Relaxed structures from a DFT study of the etch step (*O)2SiF2 + H2O(g) → (*O)SiF2(OH) + *OH (H2O breaking the Si-O back bond; once the site has reacted with 1 HF) on α-cristobalite SiO2(101) with 4.9 NH2 per nm²

They can include metastable forms, forms that only their symmetry keeps from distorting, and reference structures, such as a clean host or a free molecule. Many lattices were held, and may come from another functional. Learned potentials proposed many of the starting structures, and made any amorphous part.

A slab (2 F, 25 H, 7 N, 57 O and 32 Si atoms), relaxed in r2SCAN+rVV10 with the first 40 atoms held:
123
Lattice="12.8567 0 0 -2.0524 12.6918 0 0 0 25" pbc="T T F"
H 7.08 2.814 6
H 3.353 5.987 6
H -0.375 9.16 6
H 8.755 12.333 6
H 1.73 0.184 6.474
H 10.859 3.357 6.474
H 7.132 6.53 6.474
H 3.405 9.703 6.474
O 5.86 1.102 7.332
O 2.133 4.275 7.332
O 11.262 7.448 7.332
O 7.535 10.621 7.332
Si 6.589 2.542 7.355
Si 2.862 5.715 7.355
Si -0.866 8.888 7.355
Si 8.264 12.061 7.355
Si 2.254 0.295 7.843
O 9.267 0.518 7.774
Si 11.383 3.467 7.843
O 5.539 3.691 7.774
Si 7.656 6.64 7.843
O 1.812 6.864 7.774
Si 3.929 9.813 7.843
O 10.941 10.037 7.774
O 0 2.816 7.898
O 9.129 5.989 7.898
O 5.402 9.162 7.898
O 1.675 12.335 7.898
Si 5.232 0.017 8.345
O 2.383 1.84 8.29
Si 1.505 3.19 8.345
O 11.512 5.013 8.29
Si 10.634 6.363 8.345
O 7.785 8.186 8.29
Si 6.907 9.536 8.345
O 4.058 11.358 8.29
O 7.806 2.577 8.414
O 4.078 5.75 8.414
O 0.351 8.923 8.414
O 9.481 12.096 8.414
Si 9.105 1.722 8.844
Si 5.374 4.889 8.841
Si 10.778 11.24 8.848
O 10.409 2.674 8.865
O 6.677 5.846 8.867
Si 1.651 8.062 8.855
O 2.952 9.03 8.873
O -0.768 12.188 8.867
O 1.548 3.837 9.815
O 10.689 7.023 9.813
O 6.878 10.146 9.844
O 5.284 0.617 9.856
O 8.907 1.142 10.337
O 5.153 4.235 10.295
O 1.489 7.467 10.347
O 10.556 10.692 10.35
O 0.167 2.203 11.325
Si 0.942 3.623 11.29
O 9.221 5.442 11.281
Si 10.068 6.819 11.284
Si 6.352 9.83 11.34
H 4.378 10.863 11.272
Si 4.688 0.467 11.351
O 5.706 8.349 11.385
O 2.114 11.637 11.495
O 3.539 1.561 11.624
O -0.083 4.826 11.609
O 9.084 8.054 11.611
Si 9.532 1.413 11.801
O 7.266 3.713 11.821
Si 5.772 4.342 11.78
Si -1.689 10.886 11.834
O 5.181 10.882 11.811
Si 2.066 7.636 11.854
O -0.188 10.294 11.861
O 10.958 0.688 11.952
O 3.542 6.997 11.992
O 9.709 2.986 12.129
O 5.919 5.879 12.219
O 2.178 9.203 12.239
Si 8.731 4.276 12.287
O -1.586 12.431 12.295
Si 12.47 1.113 12.385
O 2.143 3.659 12.369
O 11.259 6.795 12.376
Si 5.097 7.251 12.415
O 7.564 10.012 12.386
Si 1.306 10.561 12.427
O 5.862 0.737 12.45
Si 3.396 2.719 12.786
O 4.782 3.565 12.787
Si -0.28 5.936 12.781
Si 8.884 9.149 12.798
O 8.515 0.768 12.888
O 1.039 6.88 12.854
O 10.208 10.091 12.874
Si 7.052 0.943 13.481
H 4.268 10.354 13.54
N -0.217 1.773 13.944
N 8.836 4.887 13.871
H 8.684 5.883 14.007
N 5.386 7.688 14.034
N 1.226 11.099 14.03
H -0.38 2.771 14.066
F 6.936 2.332 14.231
N 3.084 2.139 14.342
N -0.534 5.185 14.287
N 8.636 8.388 14.295
H 4.878 8.486 14.415
O 3.989 10.132 14.447
H 2.118 1.856 14.483
H 0.339 11.086 14.509
H 8.398 4.359 14.614
H 11.359 5.106 14.59
H 7.665 8.238 14.554
H 1.995 10.823 14.629
H 12.275 1.26 14.735
H 3.706 1.45 14.742
H 5.342 6.907 14.678
F 4.861 12.621 14.695
H 4.429 10.817 14.964
H 0.09 5.375 15.055
H 9.212 8.622 15.088

A slab (2 F, 25 H, 7 N, 57 O and 32 Si atoms), relaxed in r2SCAN+rVV10 with the first 40 atoms held:
123
Lattice="12.8567 0 0 -2.0524 12.6918 0 0 0 25" pbc="T T F"
H 7.08 2.814 6
H 3.353 5.987 6
H -0.375 9.16 6
H 8.755 12.333 6
H 1.73 0.184 6.474
H 10.859 3.357 6.474
H 7.132 6.53 6.474
H 3.405 9.703 6.474
O 5.86 1.102 7.332
O 2.133 4.275 7.332
O 11.262 7.448 7.332
O 7.535 10.621 7.332
Si 6.589 2.542 7.355
Si 2.862 5.715 7.355
Si -0.866 8.888 7.355
Si 8.264 12.061 7.355
Si 2.254 0.295 7.843
O 9.267 0.518 7.774
Si 11.383 3.467 7.843
O 5.539 3.691 7.774
Si 7.656 6.64 7.843
O 1.812 6.864 7.774
Si 3.929 9.813 7.843
O 10.941 10.037 7.774
O 0 2.816 7.898
O 9.129 5.989 7.898
O 5.402 9.162 7.898
O 1.675 12.335 7.898
Si 5.232 0.017 8.345
O 2.383 1.84 8.29
Si 1.505 3.19 8.345
O 11.512 5.013 8.29
Si 10.634 6.363 8.345
O 7.785 8.186 8.29
Si 6.907 9.536 8.345
O 4.058 11.358 8.29
O 7.806 2.577 8.414
O 4.078 5.75 8.414
O 0.351 8.923 8.414
O 9.481 12.096 8.414
Si 5.372 4.895 8.843
Si 1.643 8.062 8.848
Si 10.782 11.239 8.85
Si 9.099 1.714 8.866
O 10.406 2.669 8.866
O 6.681 5.843 8.866
O 2.957 9.022 8.883
O -0.768 12.19 8.866
O 1.532 3.825 9.822
O 10.674 7.032 9.814
O 6.988 10.133 9.833
O 5.288 0.597 9.87
O 5.083 4.342 10.324
O 1.401 7.478 10.332
O 10.608 10.659 10.348
O 8.882 1.125 10.357
H 4.214 10.469 11.1
O 5.732 8.21 11.201
Si 6.344 9.701 11.232
O 0.113 2.193 11.32
Si 0.924 3.593 11.296
O 9.341 5.374 11.313
Si 10.09 6.799 11.297
Si 4.695 0.43 11.373
O 2.074 11.598 11.448
O 5.065 10.706 11.497
O 3.528 1.516 11.633
O -0.081 4.813 11.631
O 7.252 3.866 11.659
O 9.057 7.996 11.658
Si 5.739 4.387 11.798
O 3.494 6.965 11.833
Si 2.018 7.618 11.817
Si 9.448 1.318 11.869
Si -1.706 10.869 11.858
O 10.915 0.65 11.975
O -0.219 10.242 12.02
O 9.591 2.891 12.226
O 2.173 9.175 12.239
Si 8.703 4.246 12.289
Si 5.009 7.268 12.32
O -1.61 12.422 12.275
Si 12.427 1.094 12.381
O 2.127 3.597 12.372
O 5.82 5.889 12.414
O 11.295 6.835 12.377
O 7.437 9.919 12.395
Si 1.316 10.554 12.439
O 5.804 0.638 12.535
Si 3.405 2.684 12.786
O 4.783 3.534 12.768
Si -0.28 5.927 12.797
Si 8.818 9.128 12.803
O 10.113 10.103 12.847
O 8.484 0.547 12.928
O 1.055 6.856 12.868
H 4.932 11.119 12.907
Si 7.013 0.788 13.612
F 7.113 2.404 13.779
O 4.851 11.486 13.844
N -0.232 1.743 13.941
N 8.757 4.878 13.872
N 5.1 8.036 13.854
H 8.535 5.863 13.982
H 4.461 8.812 13.998
N 1.365 11.161 14.016
H -0.395 2.739 14.072
N -0.563 5.207 14.306
N 8.547 8.466 14.335
H 5.629 11.172 14.322
N 3.151 2.154 14.369
H 2.242 11.448 14.428
H 2.258 1.71 14.552
H 8.291 4.333 14.586
H 11.333 5.112 14.612
H 5 7.399 14.636
H 12.272 1.226 14.733
H 7.598 8.375 14.67
H 0.702 10.864 14.713
H 3.901 1.704 14.871
H 0.086 5.307 15.069
H 9.242 8.436 15.061
F 6.714 0.647 15.195

A slab (2 F, 25 H, 7 N, 57 O and 32 Si atoms), relaxed in r2SCAN+rVV10 with the first 40 atoms held:
123
Lattice="12.8567 0 0 -2.0524 12.6918 0 0 0 25" pbc="T T F"
H 7.08 2.814 6
H 3.353 5.987 6
H -0.375 9.16 6
H 8.755 12.333 6
H 1.73 0.184 6.474
H 10.859 3.357 6.474
H 7.132 6.53 6.474
H 3.405 9.703 6.474
O 5.86 1.102 7.332
O 2.133 4.275 7.332
O 11.262 7.448 7.332
O 7.535 10.621 7.332
Si 6.589 2.542 7.355
Si 2.862 5.715 7.355
Si -0.866 8.888 7.355
Si 8.264 12.061 7.355
Si 2.254 0.295 7.843
O 9.267 0.518 7.774
Si 11.383 3.467 7.843
O 5.539 3.691 7.774
Si 7.656 6.64 7.843
O 1.812 6.864 7.774
Si 3.929 9.813 7.843
O 10.941 10.037 7.774
O 0 2.816 7.898
O 9.129 5.989 7.898
O 5.402 9.162 7.898
O 1.675 12.335 7.898
Si 5.232 0.017 8.345
O 2.383 1.84 8.29
Si 1.505 3.19 8.345
O 11.512 5.013 8.29
Si 10.634 6.363 8.345
O 7.785 8.186 8.29
Si 6.907 9.536 8.345
O 4.058 11.358 8.29
O 7.806 2.577 8.414
O 4.078 5.75 8.414
O 0.351 8.923 8.414
O 9.481 12.096 8.414
Si 9.102 1.717 8.859
O 10.407 2.672 8.863
Si 5.376 4.891 8.852
O 6.679 5.847 8.865
Si 1.646 8.062 8.85
O 2.956 9.023 8.879
Si 10.783 11.24 8.85
O -0.768 12.192 8.867
O 5.245 0.64 9.832
O 1.552 3.833 9.818
O 10.679 7.017 9.817
O 6.903 10.148 9.843
O 5.162 4.314 10.343
O 1.43 7.483 10.34
O 8.899 1.138 10.351
O 10.613 10.669 10.352
O 0.143 2.194 11.304
Si 0.954 3.592 11.293
O 9.245 5.437 11.332
Si 10.087 6.811 11.3
O 5.791 8.204 11.253
Si 6.368 9.709 11.291
Si 4.783 0.454 11.366
H 4.243 10.587 11.367
O 2.236 11.601 11.53
O -0.054 4.805 11.635
O 9.105 8.049 11.642
O 3.586 1.47 11.731
Si 9.491 1.38 11.844
Si 5.769 4.353 11.843
Si 2.044 7.622 11.83
O 5.115 10.664 11.783
Si -1.65 10.889 11.844
O 7.27 3.769 11.85
O 3.528 6.981 11.859
O -0.146 10.29 11.945
O 10.94 0.666 11.955
O 9.704 2.961 12.144
O 6.074 0.725 12.285
Si 8.751 4.256 12.325
O 2.186 9.172 12.271
O -1.579 12.439 12.271
Si 12.45 1.105 12.37
O 2.163 3.586 12.362
O 5.85 5.866 12.42
O 11.296 6.803 12.375
Si 5.048 7.256 12.353
O 7.52 9.964 12.396
Si 1.37 10.575 12.457
Si 3.416 2.672 12.839
O 4.805 3.511 12.814
Si -0.263 5.92 12.797
Si 8.892 9.158 12.808
O 8.523 0.717 12.937
O 1.069 6.852 12.866
O 10.204 10.11 12.863
H 5.159 11.154 13.221
Si 6.986 0.74 13.626
N -0.218 1.764 13.928
N 8.883 4.841 13.922
N 5.175 7.979 13.902
N 1.372 11.166 14.031
H 6.385 11.615 14
H -0.403 2.756 14.056
H 8.612 5.807 14.075
H 4.596 8.79 14.088
O 5.415 11.641 14.084
N -0.545 5.206 14.309
N 8.614 8.488 14.335
N 3.119 2.186 14.425
F 7.246 2.16 14.354
H 2.098 11.771 14.389
H 2.196 1.805 14.601
H 8.482 4.251 14.642
H 11.348 5.104 14.607
F 5.755 0.417 14.695
H 12.305 1.242 14.725
H 5.075 7.331 14.674
H 7.663 8.375 14.656
H 0.747 10.835 14.747
H 3.842 1.677 14.916
H 0.1 5.316 15.074
H 9.301 8.466 15.068

A slab (2 F, 25 H, 7 N, 57 O and 32 Si atoms), relaxed in r2SCAN+rVV10 with the first 40 atoms held:
123
Lattice="12.8567 0 0 -2.0524 12.6918 0 0 0 25" pbc="T T F"
H 7.08 2.814 6
H 3.353 5.987 6
H -0.375 9.16 6
H 8.755 12.333 6
H 1.73 0.184 6.474
H 10.859 3.357 6.474
H 7.132 6.53 6.474
H 3.405 9.703 6.474
O 5.86 1.102 7.332
O 2.133 4.275 7.332
O 11.262 7.448 7.332
O 7.535 10.621 7.332
Si 6.589 2.542 7.355
Si 2.862 5.715 7.355
Si -0.866 8.888 7.355
Si 8.264 12.061 7.355
Si 2.254 0.295 7.843
O 9.267 0.518 7.774
Si 11.383 3.467 7.843
O 5.539 3.691 7.774
Si 7.656 6.64 7.843
O 1.812 6.864 7.774
Si 3.929 9.813 7.843
O 10.941 10.037 7.774
O 0 2.816 7.898
O 9.129 5.989 7.898
O 5.402 9.162 7.898
O 1.675 12.335 7.898
Si 5.232 0.017 8.345
O 2.383 1.84 8.29
Si 1.505 3.19 8.345
O 11.512 5.013 8.29
Si 10.634 6.363 8.345
O 7.785 8.186 8.29
Si 6.907 9.536 8.345
O 4.058 11.358 8.29
O 7.806 2.577 8.414
O 4.078 5.75 8.414
O 0.351 8.923 8.414
O 9.481 12.096 8.414
Si 9.101 1.72 8.846
Si 1.649 8.062 8.85
Si 10.781 11.24 8.848
O 10.407 2.673 8.867
Si 5.374 4.888 8.86
O 6.68 5.844 8.865
O 2.954 9.026 8.876
O -0.769 12.192 8.868
O 1.558 3.911 9.776
O 10.664 6.973 9.839
O 6.911 10.15 9.839
O 5.251 0.624 9.854
O 8.873 1.121 10.324
O 1.452 7.475 10.339
O 10.604 10.661 10.346
O 5.177 4.301 10.354
O 0.447 2.15 11.306
Si 1.054 3.643 11.275
Si 10.12 6.705 11.333
O 5.849 8.191 11.261
Si 6.407 9.703 11.3
Si 4.736 0.447 11.376
O 9.386 5.266 11.385
H 4.334 10.62 11.438
O 11.165 0.715 11.545
O 2.192 11.596 11.526
Si 9.645 1.224 11.739
O 3.566 1.497 11.738
O -0.052 4.745 11.674
O 9.084 7.895 11.705
O 7.298 3.736 11.845
O 3.579 6.973 11.841
Si 2.092 7.603 11.82
O 5.209 10.67 11.849
Si -1.626 10.822 11.828
Si 5.801 4.328 11.853
O -0.128 10.214 11.882
Si 12.58 1.068 12.257
O 9.639 2.744 12.288
O 2.312 3.776 12.268
O 2.235 9.156 12.259
O -1.518 12.36 12.31
O 5.978 0.709 12.397
Si 8.788 4.121 12.374
O 5.876 5.84 12.428
O 11.343 6.772 12.39
Si 5.095 7.244 12.354
O 7.616 9.946 12.354
Si 1.365 10.523 12.437
O 8.947 0.24 12.829
Si 3.422 2.732 12.824
Si -0.217 5.895 12.82
O 1.124 6.814 12.846
Si 8.93 9.07 12.816
O 10.256 10.007 12.843
H 7.217 12.021 12.817
O 4.875 3.46 12.851
H 5.118 11.248 13.486
N 12.521 1.72 13.829
Si 6.446 0.538 13.925
H 12.198 2.678 13.933
N 5.233 7.97 13.897
N 8.915 4.717 13.965
N 1.256 11.08 14.023
H 8.662 5.687 14.123
H 4.765 8.855 14.053
N -0.487 5.231 14.348
O 4.827 11.723 14.291
F 7.405 1.714 14.358
H 1.886 2.14 14.422
N 2.886 2.312 14.365
N 8.655 8.439 14.363
H 12.162 1.151 14.584
H 0.45 10.884 14.594
H 2.054 11.362 14.572
H 8.542 4.133 14.703
H 11.426 5.134 14.695
H 5.047 7.358 14.682
H 7.69 8.341 14.655
F 5.205 0.781 14.901
H 3.4 1.635 14.907
H 0.225 5.157 15.055
H 9.269 8.656 15.131

A slab (2 F, 25 H, 7 N, 57 O and 32 Si atoms), relaxed in r2SCAN+rVV10 with the first 40 atoms held:
123
Lattice="12.8567 0 0 -2.0524 12.6918 0 0 0 25" pbc="T T F"
H 7.08 2.814 6
H 3.353 5.987 6
H -0.375 9.16 6
H 8.755 12.333 6
H 1.73 0.184 6.474
H 10.859 3.357 6.474
H 7.132 6.53 6.474
H 3.405 9.703 6.474
O 5.86 1.102 7.332
O 2.133 4.275 7.332
O 11.262 7.448 7.332
O 7.535 10.621 7.332
Si 6.589 2.542 7.355
Si 2.862 5.715 7.355
Si -0.866 8.888 7.355
Si 8.264 12.061 7.355
Si 2.254 0.295 7.843
O 9.267 0.518 7.774
Si 11.383 3.467 7.843
O 5.539 3.691 7.774
Si 7.656 6.64 7.843
O 1.812 6.864 7.774
Si 3.929 9.813 7.843
O 10.941 10.037 7.774
O 0 2.816 7.898
O 9.129 5.989 7.898
O 5.402 9.162 7.898
O 1.675 12.335 7.898
Si 5.232 0.017 8.345
O 2.383 1.84 8.29
Si 1.505 3.19 8.345
O 11.512 5.013 8.29
Si 10.634 6.363 8.345
O 7.785 8.186 8.29
Si 6.907 9.536 8.345
O 4.058 11.358 8.29
O 7.806 2.577 8.414
O 4.078 5.75 8.414
O 0.351 8.923 8.414
O 9.481 12.096 8.414
Si 9.102 1.72 8.849
O 10.408 2.669 8.87
Si 5.376 4.894 8.851
O 6.68 5.847 8.865
Si 1.649 8.066 8.854
O 2.955 9.021 8.865
Si 10.778 11.238 8.853
O -0.77 12.188 8.866
O 5.307 0.617 9.846
O 1.531 3.841 9.818
O 10.664 7.015 9.817
O 6.981 10.155 9.824
O 8.862 1.134 10.345
O 5.171 4.323 10.346
O 1.441 7.516 10.357
O 10.561 10.683 10.355
H 5.323 11.863 10.783
Si 4.632 0.49 11.309
O 0.105 2.228 11.312
Si 0.895 3.639 11.285
O 9.171 5.475 11.327
Si 10.03 6.845 11.285
Si 6.325 9.973 11.286
O 5.541 8.565 11.391
O 1.831 11.76 11.401
O 3.592 1.705 11.534
O 5.268 11.193 11.476
O -0.113 4.86 11.599
O 9.053 8.096 11.587
Si 9.458 1.418 11.832
Si 5.711 4.506 11.861
Si 1.984 7.71 11.871
Si -1.728 10.902 11.856
O 10.899 0.724 11.976
O 7.184 3.856 12.006
O 3.459 7.064 11.999
O -0.26 10.255 11.974
O 9.603 2.992 12.148
O 5.826 6.064 12.285
O 2.089 9.263 12.306
O -1.638 12.46 12.269
O 5.805 0.655 12.412
Si 12.422 1.147 12.396
O 2.082 3.656 12.384
Si 8.702 4.326 12.364
O 11.218 6.829 12.378
Si 4.983 7.441 12.415
O 7.498 10.043 12.397
Si 1.256 10.649 12.437
Si 3.39 2.773 12.755
Si -0.324 5.961 12.78
Si 8.813 9.165 12.784
O 8.458 0.733 12.912
O 4.698 3.731 12.855
O 0.976 6.927 12.869
O 10.108 10.154 12.89
Si 6.978 0.474 13.47
N -0.228 1.797 13.95
N 8.944 4.917 13.942
N 5.212 8.039 13.998
N 1.418 11.285 13.991
H -0.351 2.8 14.073
H 8.775 5.907 14.107
H 1.265 12.277 14.15
N 3.164 1.963 14.233
H 4.9 8.987 14.183
F 4.897 11.776 14.213
N -0.57 5.196 14.28
N 8.574 8.374 14.273
H 9.415 11.457 14.289
H 8.086 12.187 14.308
H 2.201 1.863 14.54
H 11.314 5.064 14.541
H 7.594 8.267 14.524
F 6.726 1.542 14.617
H 12.171 1.277 14.692
H 8.593 4.369 14.717
H 4.941 7.442 14.768
H 1.231 10.738 14.816
O 8.889 12.063 14.83
H 3.792 2.154 15
H -0.009 5.474 15.07
H 9.108 8.69 15.07

A slab (2 F, 25 H, 7 N, 57 O and 32 Si atoms), relaxed in r2SCAN+rVV10 with the first 40 atoms held:
123
Lattice="12.8567 0 0 -2.0524 12.6918 0 0 0 25" pbc="T T F"
H 7.08 2.814 6
H 3.353 5.987 6
H -0.375 9.16 6
H 8.755 12.333 6
H 1.73 0.184 6.474
H 10.859 3.357 6.474
H 7.132 6.53 6.474
H 3.405 9.703 6.474
O 5.86 1.102 7.332
O 2.133 4.275 7.332
O 11.262 7.448 7.332
O 7.535 10.621 7.332
Si 6.589 2.542 7.355
Si 2.862 5.715 7.355
Si -0.866 8.888 7.355
Si 8.264 12.061 7.355
Si 2.254 0.295 7.843
O 9.267 0.518 7.774
Si 11.383 3.467 7.843
O 5.539 3.691 7.774
Si 7.656 6.64 7.843
O 1.812 6.864 7.774
Si 3.929 9.813 7.843
O 10.941 10.037 7.774
O 0 2.816 7.898
O 9.129 5.989 7.898
O 5.402 9.162 7.898
O 1.675 12.335 7.898
Si 5.232 0.017 8.345
O 2.383 1.84 8.29
Si 1.505 3.19 8.345
O 11.512 5.013 8.29
Si 10.634 6.363 8.345
O 7.785 8.186 8.29
Si 6.907 9.536 8.345
O 4.058 11.358 8.29
O 7.806 2.577 8.414
O 4.078 5.75 8.414
O 0.351 8.923 8.414
O 9.481 12.096 8.414
Si 9.103 1.722 8.846
O 10.41 2.669 8.871
Si 5.377 4.894 8.851
O 6.68 5.848 8.865
Si 1.648 8.066 8.854
O 2.954 9.021 8.865
Si 10.778 11.238 8.855
O -0.771 12.19 8.864
O 1.531 3.825 9.824
O 10.654 7.019 9.816
O 6.979 10.152 9.825
O 5.312 0.608 9.852
O 8.859 1.141 10.342
O 5.176 4.32 10.345
O 1.438 7.511 10.354
O 10.559 10.692 10.357
H 5.299 11.825 10.707
Si 4.623 0.471 11.309
O 0.086 2.22 11.325
Si 0.89 3.625 11.288
O 9.18 5.439 11.295
Si 10.016 6.828 11.284
Si 6.318 9.966 11.283
O 5.51 8.57 11.379
O 1.816 11.745 11.382
O 3.594 1.694 11.538
O 5.274 11.209 11.451
O -0.116 4.848 11.591
O 9.024 8.061 11.608
Si 9.438 1.393 11.836
Si 5.718 4.509 11.859
Si 1.976 7.698 11.871
Si -1.744 10.888 11.868
O 10.883 0.702 11.985
O 7.19 3.862 12.011
O 3.449 7.051 12.002
O -0.27 10.249 11.981
O 9.592 2.961 12.206
O 5.824 6.069 12.276
O 2.08 9.252 12.308
O -1.649 12.449 12.291
O 5.775 0.613 12.441
Si 12.403 1.127 12.392
O 2.072 3.634 12.393
Si 8.712 4.324 12.374
O 11.21 6.815 12.372
Si 4.972 7.441 12.409
O 7.476 10.019 12.402
Si 1.247 10.639 12.429
Si 3.395 2.769 12.753
O 4.699 3.731 12.847
Si -0.335 5.948 12.773
Si 8.801 9.156 12.795
O 8.432 0.7 12.896
O 0.967 6.912 12.866
O 10.102 10.122 12.878
Si 6.976 0.331 13.443
N -0.288 1.806 13.943
N 8.985 4.949 13.922
N 5.201 8.043 13.99
N 1.428 11.286 13.978
H -0.355 2.813 14.074
H 8.757 5.919 14.12
F 4.91 11.593 14.109
H 1.272 12.278 14.134
N 3.182 1.968 14.24
H 4.895 8.992 14.173
N -0.578 5.164 14.267
N 8.557 8.382 14.291
H 11.302 5.077 14.538
H 2.227 1.893 14.573
H 7.584 8.278 14.561
F 6.758 1.302 14.691
H 10.093 2.339 14.652
H 8.896 4.345 14.732
H 12.281 1.304 14.771
H 4.934 7.446 14.762
H 1.243 10.742 14.806
H 3.833 2.145 14.991
H -0.004 5.431 15.053
H 9.131 8.648 15.077
H 8.779 1.909 15.296
O 9.58 2.421 15.466

A slab (2 F, 25 H, 7 N, 57 O and 32 Si atoms), relaxed in r2SCAN+rVV10 with the first 40 atoms held:
123
Lattice="12.8567 0 0 -2.0524 12.6918 0 0 0 25" pbc="T T F"
H 7.08 2.814 6
H 3.353 5.987 6
H -0.375 9.16 6
H 8.755 12.333 6
H 1.73 0.184 6.474
H 10.859 3.357 6.474
H 7.132 6.53 6.474
H 3.405 9.703 6.474
O 5.86 1.102 7.332
O 2.133 4.275 7.332
O 11.262 7.448 7.332
O 7.535 10.621 7.332
Si 6.589 2.542 7.355
Si 2.862 5.715 7.355
Si -0.866 8.888 7.355
Si 8.264 12.061 7.355
Si 2.254 0.295 7.843
O 9.267 0.518 7.774
Si 11.383 3.467 7.843
O 5.539 3.691 7.774
Si 7.656 6.64 7.843
O 1.812 6.864 7.774
Si 3.929 9.813 7.843
O 10.941 10.037 7.774
O 0 2.816 7.898
O 9.129 5.989 7.898
O 5.402 9.162 7.898
O 1.675 12.335 7.898
Si 5.232 0.017 8.345
O 2.383 1.84 8.29
Si 1.505 3.19 8.345
O 11.512 5.013 8.29
Si 10.634 6.363 8.345
O 7.785 8.186 8.29
Si 6.907 9.536 8.345
O 4.058 11.358 8.29
O 7.806 2.577 8.414
O 4.078 5.75 8.414
O 0.351 8.923 8.414
O 9.481 12.096 8.414
Si 9.103 1.72 8.847
Si 5.375 4.892 8.85
Si 10.78 11.241 8.843
O 10.408 2.673 8.867
O 6.683 5.84 8.866
Si 1.649 8.065 8.854
O 2.956 9.024 8.875
O -0.77 12.191 8.867
O 5.278 0.638 9.836
O 1.547 3.828 9.823
O 10.662 6.986 9.836
O 6.931 10.152 9.837
O 8.894 1.145 10.341
O 5.151 4.303 10.336
O 10.576 10.66 10.333
O 1.445 7.503 10.354
O 5.733 8.278 11.241
Si 4.674 0.426 11.311
O 0.166 2.163 11.31
Si 0.944 3.58 11.295
O 9.267 5.333 11.33
Si 10.076 6.734 11.314
Si 6.323 9.787 11.292
O 1.982 11.635 11.387
H 4.241 10.551 11.48
O 3.552 1.547 11.61
O -0.079 4.779 11.64
O 9.069 7.934 11.705
O 5.139 10.824 11.706
Si 9.502 1.316 11.824
Si 5.746 4.393 11.838
Si -1.687 10.851 11.823
O 10.959 0.642 11.932
O 7.226 3.741 11.88
O 3.515 7.025 11.93
Si 2.031 7.647 11.857
O -0.211 10.204 11.915
O 9.628 2.869 12.267
O 5.878 5.921 12.344
O 2.14 9.197 12.325
O -1.577 12.398 12.272
O 5.859 0.607 12.394
Si 12.468 1.077 12.378
O 2.139 3.596 12.384
Si 8.714 4.204 12.352
O 11.271 6.749 12.402
Si 5.049 7.312 12.373
O 7.519 9.964 12.376
Si 1.292 10.583 12.423
Si 3.416 2.677 12.783
O 4.765 3.573 12.826
Si -0.266 5.894 12.807
Si 8.834 9.108 12.79
O 10.137 10.097 12.829
O 8.527 0.527 12.857
O 1.042 6.851 12.861
Si 7.038 0.492 13.453
N -0.221 1.718 13.942
N 8.82 4.825 13.941
N 5.113 7.95 13.94
N 1.408 11.238 13.969
H -0.368 2.717 14.069
H 8.334 5.704 14.094
H 1.302 12.236 14.126
H 4.569 8.777 14.151
H 9.407 11.394 14.217
H 8.053 12.082 14.174
N 3.188 1.93 14.294
N -0.507 5.168 14.324
N 8.542 8.425 14.331
F 6.904 1.728 14.44
H 6.031 8.018 14.365
F 4.846 11.915 14.373
H 2.22 1.803 14.576
H 11.391 5.074 14.639
H 12.173 1.193 14.677
H 8.557 4.18 14.678
H 9.302 7.869 14.706
H 1.199 10.703 14.798
O 8.788 11.889 14.772
H 8.263 9.098 15.037
H 3.765 2.223 15.069
H 0.127 5.356 15.084

A slab (2 F, 25 H, 7 N, 57 O and 32 Si atoms), relaxed in r2SCAN+rVV10 with the first 40 atoms held:
123
Lattice="12.8567 0 0 -2.0524 12.6918 0 0 0 25" pbc="T T F"
H 7.08 2.814 6
H 3.353 5.987 6
H -0.375 9.16 6
H 8.755 12.333 6
H 1.73 0.184 6.474
H 10.859 3.357 6.474
H 7.132 6.53 6.474
H 3.405 9.703 6.474
O 5.86 1.102 7.332
O 2.133 4.275 7.332
O 11.262 7.448 7.332
O 7.535 10.621 7.332
Si 6.589 2.542 7.355
Si 2.862 5.715 7.355
Si -0.866 8.888 7.355
Si 8.264 12.061 7.355
Si 2.254 0.295 7.843
O 9.267 0.518 7.774
Si 11.383 3.467 7.843
O 5.539 3.691 7.774
Si 7.656 6.64 7.843
O 1.812 6.864 7.774
Si 3.929 9.813 7.843
O 10.941 10.037 7.774
O 0 2.816 7.898
O 9.129 5.989 7.898
O 5.402 9.162 7.898
O 1.675 12.335 7.898
Si 5.232 0.017 8.345
O 2.383 1.84 8.29
Si 1.505 3.19 8.345
O 11.512 5.013 8.29
Si 10.634 6.363 8.345
O 7.785 8.186 8.29
Si 6.907 9.536 8.345
O 4.058 11.358 8.29
O 7.806 2.577 8.414
O 4.078 5.75 8.414
O 0.351 8.923 8.414
O 9.481 12.096 8.414
Si 9.105 1.721 8.847
Si 5.377 4.891 8.848
O 10.409 2.675 8.866
O 6.68 5.845 8.867
Si 1.648 8.065 8.854
O 2.955 9.025 8.874
Si 10.779 11.238 8.851
O -0.77 12.191 8.867
O 5.277 0.65 9.833
O 1.54 3.828 9.823
O 10.669 7.006 9.821
O 6.902 10.147 9.838
O 8.909 1.146 10.343
O 5.174 4.284 10.331
O 10.569 10.675 10.348
O 1.45 7.503 10.355
Si 4.648 0.44 11.298
O 0.14 2.184 11.317
Si 0.925 3.598 11.292
O 9.225 5.407 11.317
Si 10.053 6.799 11.293
O 5.675 8.359 11.343
Si 6.332 9.843 11.32
H 4.289 10.7 11.433
O 1.989 11.637 11.365
O 3.518 1.555 11.591
O -0.094 4.801 11.627
O 9.058 8.021 11.628
O 5.177 10.912 11.747
Si 9.505 1.374 11.825
Si 5.749 4.387 11.838
Si -1.683 10.855 11.841
O 7.235 3.752 11.936
O 3.505 6.999 11.948
Si 2.03 7.648 11.861
O -0.192 10.239 11.889
O 10.943 0.671 11.987
O 9.662 2.941 12.197
Si 8.731 4.263 12.347
O 5.858 5.918 12.328
O 2.16 9.199 12.318
O -1.581 12.41 12.277
O 5.816 0.648 12.399
Si 12.467 1.085 12.384
O 2.123 3.611 12.381
O 11.254 6.79 12.375
Si 5.037 7.31 12.402
O 7.546 10.006 12.368
Si 1.308 10.581 12.415
Si 3.396 2.685 12.767
O 4.752 3.57 12.815
Si -0.294 5.923 12.787
Si 8.858 9.143 12.789
O 8.484 0.679 12.874
O 1.024 6.868 12.862
O 10.187 10.075 12.865
Si 7.003 0.627 13.447
N -0.17 1.738 13.945
N 8.897 4.883 13.927
N 5.233 7.874 14
N 1.392 11.197 13.976
H -0.364 2.728 14.081
H 8.714 5.874 14.067
H 1.262 12.18 14.184
N 3.176 1.936 14.28
N -0.55 5.18 14.3
N 8.593 8.401 14.301
H 4.676 8.659 14.328
F 6.812 1.856 14.434
F 4.837 12.068 14.419
H 2.206 1.816 14.558
H 11.331 5.07 14.559
H 7.615 8.32 14.563
H 12.346 1.205 14.733
H 8.505 4.345 14.688
H 5.174 7.142 14.698
H 1.742 10.658 14.754
H 3.755 2.227 15.053
H 0.007 5.478 15.086
H 9.165 8.673 15.086
H 3.935 10.701 15.245
O 3.572 9.916 15.679
H 3.954 9.929 16.561
